1. Au [Fm-3m]: PBE D(E) averaged from about 0.2 eV below to about 0.2 eV above EF 0.280 states/eV per atom, Fermi velocity averaged over the Fermi surface 13.52 10⁵ m/s, VRH shear modulus G 21.05 GPa, Hill Young's modulus EH 60.27 GPa, elastic stiffness c11 163.6 GPa, elastic stiffness c12 139.4 GPa [experimental value: shear modulus = 27 GPa (fcc), Young's modulus = 82.7 GPa (wrought), C11 = 186 GPa (fcc, single crystal, 298 K), C12 = 162 GPa (cubic, 298 K)]
2. NbSe₂ (niobium diselenide), ultrathin sheet, biaxially strained in plane by +0.75%: PBE D(E) averaged from about 0.2 eV below to about 0.2 eV above EF 0.924 states/eV per atom, strain energy 1.282 meV/atom, mean in-plane 2D stress (positive = tensile) 0.876 N/m
3. rock-salt GaP [Fm-3m]: PBEsol+D3 D(E) averaged from about 0.2 eV below to about 0.2 eV above EF 0.527 states/eV per atom, Fermi velocity averaged over the Fermi surface 8.296 10⁵ m/s
4. Nb5C2N3 [R-3m], -1.2% biaxial strain in the (0001) plane: PBE D(E) averaged from about 0.2 eV below to about 0.2 eV above EF 0.419 states/eV per atom
5. RuNbO₄ [Cmmm, #65], P = 5 GPa: PBE D(E) averaged from about 0.2 eV below to about 0.2 eV above EF 0.688 states/eV per atom, spin polarisation in the vicinity of the Fermi level -34.05 %, largest single-site spin moment (m_max) 0.457 μB
6. AuAgSe [Pmmm, #47], P = 15 GPa: WC D(E) averaged from about 0.2 eV below to about 0.2 eV above EF 0.261 states/eV per atom
7. AlB2P2As [P3m1]: r2SCAN D(E) averaged from about 0.2 eV below to about 0.2 eV above EF 0.092 states/eV per atom
8. Ag₆CS [P-6m2, #187], in the unit cell of Na₆CS: PBEsol D(E) averaged from about 0.2 eV below to about 0.2 eV above EF 0.323 states/eV per atom
9. PbSiGe₂ [P3m1, #156]: rSCAN D(E) averaged from about 0.2 eV below to about 0.2 eV above EF 0.091 states/eV per atom
10. TaNbC2 [P3m1], on the lattice of TaNbN2: PBE D(E) averaged from about 0.2 eV below to about 0.2 eV above EF 0.655 states/eV per atom, Fermi velocity averaged over the Fermi surface 3.922 10⁵ m/s
11. CoPd [P-6m2, #187]: RPBE D(E) averaged from about 0.2 eV below to about 0.2 eV above EF 0.985 states/eV per atom, Fermi velocity averaged over the Fermi surface 3.417 10⁵ m/s, spin polarisation in the vicinity of the Fermi level -73.01 %, largest single-site spin moment (m_max) 1.964 μB [experimental value: CoPd (phase not stated): ordered moment = 2 μB (for Co, neutron diffraction)]
12. Co₂FeAl [Fm-3m, #225]: vdW-DF-cx (remark: doubtful) D(E) averaged from about 0.2 eV below to about 0.2 eV above EF 0.277 states/eV per atom, spin polarisation in the vicinity of the Fermi level 60.44 %
13. δ-AuSn, uniaxial ε_[1-100] = +2%, ε⊥ = 0: PBE D(E) averaged from about 0.2 eV below to about 0.2 eV above EF 0.337 states/eV per atom, Fermi velocity averaged over the Fermi surface 11.21 10⁵ m/s, strain energy 2.432 meV/atom, uniaxial stress (tension positive) 1.641 GPa
14. NiCuIn [P3m1]: RPBE D(E) averaged from about 0.2 eV below to about 0.2 eV above EF 0.525 states/eV per atom, Fermi velocity averaged over the Fermi surface 5.633 10⁵ m/s
15. TaTiRu2Co2 [Imm2]: rev-vdW-DF2 D(E) averaged from about 0.2 eV below to about 0.2 eV above EF 1.248 states/eV per atom
16. SnMoS₂Se₂ [P3m1, #156], biaxial ε∥ = +0.8%, (0001) plane: WC D(E) averaged from about 0.2 eV below to about 0.2 eV above EF 0.251 states/eV per atom